{"compound": "ordered Sc0.6Al0.4N", "space_group": "Immm", "system": "(010) facet, film 4.4 angstroms in thickness", "method": "DFT-PBEsol", "surface energy γ [J/m2]": 1.2}
{"compound": "HfNbN2", "space_group": "P-6m2", "system": "(11-20) facet, film 7.6 angstroms in thickness", "method": "PET-OMat-S (machine-learned potential)", "surface energy γ [J/m2]": 2.1}
{"compound": "MnP-type palladium monosilicide", "system": "(100) facet, film 11.1 angstroms in thickness", "method": "DFT-PBEsol", "surface energy γ [J/m2]": 1.8}
{"compound": "VMoN2", "space_group": "P63/mmc", "system": "(11-20) facet, film 6.9 angstroms in thickness", "method": "MACE-MPA-0 (machine-learned potential)", "surface energy γ [J/m2]": 1.9}
{"compound": "LaTiSi2", "space_group": "Pmn21", "system": "(100) facet, film 3.7 angstroms in thickness", "method": "DFT-PBEsol", "surface energy γ [J/m2]": 1.3}
{"compound": "Sr3CrN3", "space_group": "P63/m", "system": "(0001) facet, film 5.3 angstroms in thickness", "method": "SevenNet-0 (machine-learned potential)", "surface energy γ [J/m2]": 0.3}
{"compound": "Ge2SiC", "space_group": "P3m1", "system": "(11-20) facet, film 3.5 angstroms in thickness", "method": "DFT (LDA)", "surface energy γ [J/m2]": 0.7}
{"compound": "LiSbTe2", "space_group": "P-421m", "system": "(100) facet, film 14.6 angstroms in thickness", "method": "SevenNet-0 (machine-learned potential)", "surface energy γ [J/m2]": 0.2}